First-principles data

According to r²SCAN+rVV10, a Mn_Ti center in Ti2PtCuAl2 (P-6m2, no. 187) (1/16 substitution) has a largest spin moment on one atom of 3.895 μB.